| crystal | symmetry | system | functional | remark | result |
|---|---|---|---|---|---|
| amorphous Ga-Zn oxide (Ga:Zn = 2:1) | - | Ga atom (bonded to 4 O; 3.94 Å from the defect) at interstitial H (charge +1; as a hydroxyl; nearest metals Ga at 2.3 Å, Ga at 2.4 Å, Ga at 2.6 Å, Ga at 3.3 Å and Ga at 3.3 Å) | DFT-r2SCAN | such values missed their lab check; a learned potential made the glass | gallium-71 quadrupolar coupling C_Q -12.9 MHz; EFG asymmetry parameter η 0.26 |
| amorphous In-Ga-Zn oxide (In:Ga:Zn = 2:1:2) | - | O atom (neighbours Ga at 1.80 Å (which has 4 O), Ga at 1.89 Å (3 O), Zn at 1.95 Å (5 O); 3.0 Å from the defect) at an O vacancy with one H 3.2 Å away (charge -1; as H on metal; the missing O was bonded to 1 In, 1 Ga and 2 Zn; the metals nearest to the vacant site are Ga at 1.5 Å, In at 1.9 Å, Zn at 2.2 Å, In at 3.0 Å and In at 3.6 Å) | LAK ΔSCF on r2SCAN geometries | not checked against measurements; a learned potential made the glass; metals trap two of the electrons, and in HSE06 such forms are almost never as stable as charge +1; without the cell's charged background, about 0.2 eV higher per unit of positive charge | ΔE$_B$(O 1s) with respect to the pristine-film O average -0.13 eV |
| orthorhombic RhSi | Pnma | Cu diffusing by the vacancy mechanism, substitutional on the Rh site, paired with a Rh vacancy, b < a < c setting | optB86b-vdW on r2SCAN geometries | not checked against measurements; an upper bound; activation energies built on it missed their lab check | E$_m$ along [010] 2.85 eV; upper estimate of the hopping barrier for two-dimensional migration within the (001) plane 3.03 eV; upper limit on the migration energy for diffusion in all three dimensions 3.33 eV; highest saddle-point energy for solute jumps, relative to the most stable solute–vacancy pair 1.97 eV |
| regular Ge–Ge linkage near the (001) Ge/GeO$_2$ interface (model #2) | - | 0.0 Å into the Ge from interface 1, total charge 0, reaction: Ge-Ge + H2 → Ge-H + H-Ge | r2SCAN+rVV10 | one path at one site in one model; not checked against measurements | initial-state energy relative to the isolated neutral site and gas-phase H$_2$ 0.18 eV; E$_{TS}$ − E(site⁰) − E(H$_2$, gas) 2.31 eV; final-state energy relative to the isolated neutral site and gas-phase H$_2$ 0.73 eV |
| SiO$_2$(101) (α-cristobalite, 4.9 single silanols/nm²) | - | band of the antisymmetric Ge-O stretch of OH bonded to Ge (one mode per cell) at the reacting site before the step Ge-O-H* + HfCl4 → Ge-O-HfCl3* + HCl (earlier: GeCl4 binds at O-H and loses Cl as HCl, then H2O replaces the grafted group's Cl with OH, releasing HCl (three times)), 1.6 nm² supercell | r2SCAN+rVV10 | - | average length of the stretching bonds 1.749 Å; Cartesian harmonic force constant k coupling the two atoms along their bond 24.6 eV/Å²; assigned motion's contribution to the vibrational band 74 % |
| 4H-SiC | P63mc | Be on Si's site next to Cl on C's site, 4H polytype, charge 0, spin 1/2, on the hexagonal site of C and the quasi-cubic site of Si, about C1 symmetry, nucleus: Cl with 3 Si at 2.21 to 2.50 Å and 1 Be at 2.23 Å, part of the defect, 2.5 Å from the atom with the most spin | r2SCAN on HSE06 geometries | - | spin-up minus spin-down electron count in the atom's Voronoi cell 0.019 electrons |
| bare Ru(0001) | - | band of the bend of NH bonded to three Ru (mixed with the in-plane vibration of H bonded to three Ru; 2 modes per cell) at the reacting site after the step NH2* → NH* + H* (earlier: NH2 is adsorbed alone), 1.0 nm² cell | r2SCAN+rVV10 | the product may have lower forms | assigned motion's contribution to the vibrational band 66 % |
| decomposition of adsorbed Ta(CH$_3$)$_2$ to adsorbed Ta(CH$_2$)(CH$_3$) and adsorbed H on the nitrogen-terminated (10$\bar{1}$1) face of ε-TaN | - | - | RPBE//rev-vdW-DF2 | this method puts whole depositions too far uphill | reaction energy relative to isolated adsorbed species, without coadsorbate interactions -0.30 eV |
| amorphous In-Zn oxide (In:Zn = 1:1) | - | O atom (neighbours Zn at 1.89 Å (which has 3 O), Zn at 1.99 Å (4 O), Zn at 2.10 Å (6 O), In at 2.19 Å (6 O); 2.65 Å from the defect) at an O vacancy (charge 0; the missing O was bonded to 1 In and 3 Zn; nearest metals In at 1.9 Å, Zn at 2.0 Å, Zn at 2.3 Å, Zn at 2.4 Å and In at 2.9 Å), 1 eV broadening, energy scale calibrated to ZnO's measured peak | r2SCAN with a full core hole | not checked against measurements; a learned potential made the glass; it may ionize in a larger cell | oxygen K-edge photoabsorption cross section at peak 1 of 2 1.08 Mb; oxygen K-edge photoabsorption cross section at peak 2 of 2 0.74 Mb |
| amorphous In-Ga-O with In:Ga = 1:1 | - | O atom (bonded to 3 In; 3.38 Å from the defect) at an O vacancy (charge 0; the missing O was bonded to 2 In and 1 Ga; nearest metals Ga at 1.6 Å, In at 2.0 Å, In at 2.3 Å, In at 3.6 Å and In at 3.7 Å) | DFT-r2SCAN | such values missed their lab check; a learned potential made the glass | ¹⁷O quadrupole coupling constant (C_Q) 5.79 MHz; EFG asymmetry parameter η 0.41 |
| Al(CH3CH(CH2)CH3)2(iPr-amd) adsorbed on Al-terminated Ni2Al3(10-11) | - | iPr-amd: N,N'-diisopropylacetamidinate | optB88-vdW//rev-vdW-DF2 | the same calculation in rev-vdW-DF2 missed its lab check on binding energies; some starts fell apart, so it may be short-lived | adsorption free energy in the harmonic approximation at 200 °C and 10 Pa -0.09 eV; adsorption free energy in the harmonic approximation at 300 °C and 10 Pa 0.28 eV; adsorption free energy in the harmonic approximation at 400 °C and 10 Pa 0.64 eV |
| 2H⁺/2e⁻ reduction of [GeF$_3$(OH)$_2$]⁻ to [GeF$_3$]⁻ and 2 H$_2$O in water | - | - | ωB97M-V/C-PCM//B3LYP-D4 with no outer waters | the same calculation in ωB97M-V/SMD missed its lab check | standard potential E° vs. SHE -0.06 V |
| layered hexagonal (held flat) GaN with Be on 4.17% of the cation sites and Zr on 4.17% of the cation sites | - | stress-free, one quasi-random Ga44Be2Zr2N48 cell | DFT-PBEsol | not checked against measurements | energy difference from the wurtzite phase, E − E$_{wurtzite}$ 407.3 meV per formula unit |
| bare tetragonal SrTiO3(001), TiO2-ended | - | ordered monolayer of the carboxylic acid C9H18O2 (R-COOH → RCOO* + H*, R = octyl, H* on a surface anion) | optB88-vdW on rev-vdW-DF2 geometries | not checked against measurements; a small difference, which magnifies errors | energy change per molecule added on taking the packing density from 3.30 to 4.95 per nm² (negative if energy is released) -1.9 eV |
| ZnInGaO4 | R3m | Y on Ga's site, ordered model, neutral, 1e20 defects/cm³ | r2SCAN + T-matrix and Boltzmann transport | this method missed its lab check; the real, disordered material conducts heat much less well | mean inverse phonon lifetime at 1.5 THz from the defect mass difference alone 0.045 ns⁻¹ |
| amorphous In-Ga-Zn oxide (In:Ga:Zn = 5:1:6) | - | Zn atom (bonded to 4 O; 3.50 Å from the defect) at an O vacancy with one H 2.5 Å away (charge -1; as H on metal; the missing O was bonded to 2 In and 2 Zn; the metals nearest to the vacant site are In at 1.6 Å, In at 1.9 Å, In at 2.5 Å, Zn at 2.5 Å and Zn at 2.8 Å) | HSE06 on r2SCAN geometries | such values missed their lab check; a learned potential made the glass; it may ionize in a larger cell; metals trap two of the electrons, and in HSE06 such forms are almost never as stable as charge +1; includes a lasting rearrangement of the glass; the sign means little, as η is near 1 | C_Q (e²qQ/h) of ⁶⁷Zn 10.8 MHz |
| reaction Si2H6* → 2 SiH3* on Si-terminated tetragonal WSi2(112) precovered with 4.8 CH3 per nm² | - | 1.24 nm² surface supercell | harmonic transition-state theory on RPBE//rev-vdW-DF2 | the barrier may be too high, as the path starts above the reactants' lowest state; the layer rearranges into a higher form than its reference, and a lower one may exist; the reactant is unbound in this method, so this means little | log₁₀ of the forward rate constant k$_f$ (s⁻¹) at 200 °C -16.9; log₁₀ of the forward rate constant k$_f$ (s⁻¹) at 300 °C -12.0; log₁₀ of the forward rate constant k$_f$ (s⁻¹) at 400 °C -8.5 |
| AlN | - | complex of a Si substitutional on Al and an Y substitutional on Al (Si$_{Al}$–Y$_{Al}$), charge 0, spin 1/2, about C1 symmetry, nucleus: Al with 4 N at 1.86 to 1.96 Å, 2.97 Å from the atom with the most spin | DD-PBE0 on HSE06 geometries | - | ²⁷Al nuclear quadrupole coupling constant (NQCC) 3.87 MHz; spin-up minus spin-down electron count in the atom's Voronoi cell 0.111 electrons |
| single Hf atom on free-standing monolayer 1H-WSe$_2$ with a V_WSe3 vacancy complex (one W and three neighbouring Se, cut from the upper face) | - | adsorption geometry, approach from the underside | r2SCAN+rVV10 | - | Bader charge of Hf 1.60 e; Hirshfeld-partitioned spin magnetization on Hf 0.24 μ_B; net spin moment 2 μ_B; shortest Hf–Se interatomic distance 2.58 Å; shortest Hf–W interatomic distance 3.11 Å |
| amorphous In2O3 | - | hydroxyl's O at an O vacancy holding two H (charge +2) | LAK ΔSCF on r2SCAN geometries | a learned potential made the glass | 1σ width of the O 1s core-level shift (CLS) distribution for 7 sites 0.45 eV |
| Co substituting for Al at the Σ3 (111)[1$\bar{1}$0] symmetric tilt grain boundary in IrAl with the CsCl structure | - | substitutional at the most compressed Al site, one solute per 0.62 nm² | DFT-r2SCAN | not checked against measurements; the solute relaxes over 1 Å off that site | solute segregation energy, referenced to a substitutional site in bulk IrAl (negative values favour segregation) 0.63 eV |
| amorphous-phase Na$_2$Si$_2$O$_5$ | - | reaction Si-O + HF → Si-F + H-O of one molecule with one Si-O bond, single site picked for low TS energy, d(Si–O) = 1.57 Å, attacked Si coordination 4 O, leaving O coordination 1 Si + 3 Na, angles to the bond at that O = 94°, 99°, 127° | r2SCAN+rVV10 | this method missed its lab check on reaction energies; a learned potential made the glass; other bonds change too; the search is unsure in glasses with a metal; the attacked bond doesn't fully break | Δ$_r$G at 25 °C and gas partial pressures of 1 bar each -0.66 eV; Δ$_r$G at 400 °C and gas partial pressures of 1 bar each -0.07 eV; Δ$_r$G at 900 °C and gas partial pressures of 1 bar each 0.69 eV |
| cubic Cu | Fm$\bar{3}$m | substitutional Mn-Ti pair (both on Cu sites), 108 atoms in the defect-free supercell | DFT-r2SCAN | - | distance between the manganese and titanium atoms in the most energetically favorable arrangement found 3.56 Å |
| the reaction Pt(acac)* + O* → Pt(CH3C(O)CHC(CH2)O)* + OH* on Pt(111) | - | acac: acetylacetonate | r2SCAN+rVV10//rev-vdW-DF2 | the same calculation in rev-vdW-DF2 missed its lab check; the barrier may be too low, as DFT didn't follow the whole path | energy barrier measured from the isolated adsorbed reactants 0.98 eV |
| an extra Ir atom in amorphous Hf2Si2O5N2 | - | charge +1, mean over cells | HSE06 on r2SCAN geometries | not checked against measurements; a learned potential made the glass; a lower path may be missing | E$_m$ (10 Å, from lowest-energy site) 3.31 eV |
| thermal ALD of TiN on N/Ti-terminated TiN(100) from Ti(N(CH3)2)3Cp, then (CH3)3CNH2 | - | doses: 10 Pa for 2 s then 100 Pa for 10 s, with 5 s purges | a mean-field microkinetic model on rev-vdW-DF2 (worse than guessing on published processes) | this model missed its lab check; the model lacks some of a nitride's states, so a lack of growth may be false; growth from the precursor alone may be false; the model has no sink for the precursor's carbon, so any that stays limits growth; the precursor may go on decomposing, so the real window may end far lower; the film may be impure | lower limit of the ALD temperature window (scanned from 50 to 400 °C) 375 °C |
| Si | - | complex of substitutional In and interstitial Cr (In$_{Si}$–Cr$_{i}$), charge 0, spin 5/2, about C3v symmetry, nucleus: Si with 4 Si at 2.32 to 2.36 Å, 4.82 Å from the atom with the most spin, mean of 3 alike | DD-PBE0 on HSE06 geometries | - | spin-up minus spin-down electron count in the atom's Voronoi cell 0.020 electrons |
| Co(Me-amd)2 adsorbed on Si-terminated CoSi2(111) | - | Me-amd: N,N'-dimethylacetamidinate | RPBE//rev-vdW-DF2 | the same calculation in rev-vdW-DF2 missed its lab check on binding energies | adsorption free energy in the harmonic approximation at 200 °C and 10 Pa 0.14 eV |
| amorphous-phase TiSi$_2$O$_6$ | - | one H2O molecule, deepest energy well in a single cell, centered 2.14 Å from the closest atom of the undisturbed matrix, with a closest contact of 2.24 Å between O and Ti | rev-vdW-DF2 on r2SCAN+rVV10 geometries | not checked against measurements; a learned potential made the glass; bonds of the glass change | insertion energy (from the gas phase, negative when bound) -0.83 eV |
| ZnO | - | complex of a Li substitutional on Zn and a Na substitutional on Zn (Li$_{Zn}$–Na$_{Zn}$), most stable configuration of each charge state | HSEsol | the pair may not be bound; not checked against measurements | trace of the relaxation volume tensor for q = -2, E$_F$ at the VBM 1.9 Å3; Ω$_{rel}$ for q = -2 with E$_F$ at the conduction-band minimum -2.8 Å3; ∂E^f/∂ε$_{biax}$, (001) plane, tensile ε > 0, q = -2, E$_F$ = VBM -23 meV/%; strain coefficient of the formation energy for uniaxial stress along [100], tension positive, charge state q = -2, E$_F$ = VBM -6 meV/% |
| hydroxylated anatase TiO2(001), with 4.7 terminal OH per nm² | - | surface O atom (bonded to 2 Ti, and to Hf of the adsorbate; 0.9 Å below the adsorbate-free surface's top heavy atom) beside intact adsorbed HfI4, coverage 0.78 per nm² | PBEsol ΔSCF on r2SCAN+rVV10 geometries | its lab check passed, but had no case like this; the real surface's full reconstruction is left out | O 1s BE (vs. E$_{vac}$ of the adsorbate-free surface, one-point calibration to experiment) 535.92 eV; O 1s core-level shift with respect to the substrate line 0.23 eV |
| tetragonal Nb$_4$N$_3$ | I4/mmm | interstitial Ir (Ir$_{i}$) | DFT-r2SCAN | - | Bader charge on Ir -1.41 e; magnetic moment on the Ir atom 0 μ_B; relaxation volume 17.5 Å3; d$_{min}$(Ir-Nb) 2.34 Å |